DFT results

formula  case  functional  remark  IR intensity per cell with the field normal to the surface [km/mol]
alpha-cristobalite SiO₂ (101) surface carrying 4.9 × 10¹⁴ single silanols/cm²  band of the twist of CH2 bonded to C and Si (mixed with the rock of CH3 bonded to C; the lower in wavenumber of 2 such; one mode per cell) at the reacting site after the step O-H* + Si(nPr)(OMe)3 → O-Si(nPr)(OMe)2* + MeOH, cell area 1.6 nm²  PBEsol  not checked against measurements; the product may have lower forms  1.5
clean Si(001)-(2×1) surface  band of the symmetric stretch of H bonded to Ge and Si (one mode per cell) at the reacting site after the step Ge2H6(g) → Ge2H5* + H* (at neighbouring atoms of two dimers in one row (bare Si and bare Si)), cell area 2.4 nm²  r2SCAN+rVV10  not checked against measurements; this method's intensities are noisy on Si and Ge, and weak ones by twofold or more; the product may have lower forms  0.0